DFT results

| crystal | space group | method | WGP extinction ratio at λ = 248 nm [dB] | wire-grid pass-axis transmission (248 nm) [%] |
|---|---|---|---|---|
| BaBi3O4SeI | P4/nmm | Meep, on r²SCAN with the gap of HSE06 | 47.2 | 40 |
| tetragonal BaBi3O4SeBr | P4/nmm | Meep, on r²SCAN with the gap of HSE06 | 45.3 | 38 |